Within optB86b-vdW on r²SCAN geometries, vacancy-assisted tantalum migration in RuSi (space group Pm-3m, No. 221) (on Ru's site, paired with a vacancy of Ru) (remark: not checked against measurements; an upper bound; activation energies built on it missed their lab check) is found to have an activation energy for migration in three dimensions of 3.19 eV and a highest transition-state energy among the impurity hops, referenced to the ground-state impurity–vacancy complex of 2.44 eV.
Migration of the sodium interstitial in NTa2 (space group P-31m, No. 162) was studied in DFT (r2SCAN) (remark: not checked against measurements), where its migration energy in the (001) plane equals 0.65 eV, its activation energy for migration in three dimensions equals 1.10 eV and its formation energy of the highest transition state for Na migration, referenced to bulk Na equals 9.37 eV.